{"formula": "bismuth disulfide (BiS2)", "sg": "P21, No. 4", "xc": "r2SCAN + spin-orbit coupling", "remark": "The undoped crystal's own electrons and holes change the coefficient by 10 μV/K or more up to 10¹⁸ per cm³ at 600 K and up to 10¹⁹ at 900 K, and the second set's often at heavier doping and lower temperature too. Those values, of which some even have their sign reversed, hang on the gap, and on giving electrons and holes the same relaxation time. r2SCAN usually makes a gap too narrow. HSE06 gives these bands a gap of 0.96 eV", "undoped electrical conductivity over relaxation time at 600 K [×10¹⁸ per Ω m s]": 0.0083, "undoped electrical conductivity over relaxation time at 900 K [×10¹⁸ per Ω m s]": 0.15}
{"formula": "3R-MoSeS", "sg": "R3m", "xc": "HSE06 + spin-orbit coupling", "undoped electrical conductivity over relaxation time along the a axis at 900 K [×10¹⁸ per Ω m s]": 0.0033, "c-axis electrical conductivity per relaxation time σ/τ of the undoped material at 900 K [×10¹⁸ per Ω m s]": 0.0023}
{"formula": "α-titanium aluminum carbide 312", "xc": "HSE06 + spin-orbit coupling", "undoped electrical conductivity over relaxation time along the a axis at 300 K [×10¹⁸ per Ω m s]": 360, "undoped electrical conductivity over relaxation time along the a axis at 600 K [×10¹⁸ per Ω m s]": 370, "undoped electrical conductivity over relaxation time along the a axis at 900 K [×10¹⁸ per Ω m s]": 380}
{"formula": "anti-Ruddlesden-Popper Ca4Sb2O", "xc": "HSE06 + spin-orbit coupling", "undoped electrical conductivity over relaxation time along the a axis at 900 K [×10¹⁸ per Ω m s]": 0.0012, "c-axis electrical conductivity per relaxation time σ/τ of the undoped material at 900 K [×10¹⁸ per Ω m s]": 0.00050}